## C4H6O2 [Fdd2], at 4 GPa
rVV10 results
average electron effective mass: 1.65 m_0

## K₂TeBr₄I₂ [C2/m, #12], (010)-plane biaxial strain: -2%
DFT-r2SCAN results
average electron effective mass: 0.55 m_0

## α-N [Pa-3, #205], under an applied pressure of 0.5 GPa
mTASK results
remark: doubtful: the differences between the cells may be largely numerical noise or rounding
average electron effective mass: 2.61 m_0

## beta-CuCNS [R3m, #160], +1.6% uniaxial strain parallel to [11-20]
DFT-r2SCAN results
remark: doubtful
average electron effective mass: 1.67 m_0

## Ba4CuAuSb2 [P4/mmm], on the lattice of Ba4CuAuAs2
DFT-HSE06 results
average electron effective mass: 0.17 m_0

## Ga₄B₃P₇ [Imm2, #44], lattice fixed to that of Al₄B₃P₇
DFT-PBEsol results
average electron effective mass: 0.33 m_0

## C₂₂H₁₄N₂O₂S [C2/c, #15], (100)-plane biaxial strain: -0.8%
HSE06+D3(BJ) results
remark: doubtful
average electron effective mass: 3.42 m_0

## C₁₇H₂₂B₁₀ [P-1, #2]
r2SCAN+D3(BJ) results
remark: doubtful: the cell isn't fully relaxed
average electron effective mass: 5.72 m_0

## C₄O₂Se₄ [P2₁/c, #14], (010)-plane biaxial strain: +1.5%
r2SCAN+D3(BJ) results
average electron effective mass: 2.26 m_0

## C34H20F4O2 [P-1]
mBEEF results
remark: doubtful
average electron effective mass: 3.14 m_0

## C₁₈H₁₄O₂S₂ [P-1, #2], under an applied pressure of 2 GPa
SCC-DFTB+LJ (tight binding) results
remark: doubtful
average electron effective mass: 3.31 m_0

## crystalline borazine (BNH₂), under an applied pressure of 1 GPa
r2SCAN+D4 results
average electron effective mass: 1.52 m_0

## HfTiPtS6 [Cm]
rVV10 results
remark: doubtful
average electron effective mass: 1.64 m_0

## PbSnS2 [P-1]
r2SCAN+rVV10 results
average electron effective mass: 0.23 m_0

## Y₂SeO₆ [I-42m, #121], (110)-plane biaxial strain: -3%
DFT-r2SCAN results
average electron effective mass: 0.73 m_0

## gamma-MgH₂ [Pbcn, #60]
PBEsol+SOC results
average electron effective mass: 0.52 m_0